DFT results

According to HSE06, trigonal Ti$_{3}$MoSi$_{2}$ (P$\bar{3}$m1, no. 164) has a density of states within about 0.2 eV of the Fermi level of 0.497 states/eV per atom.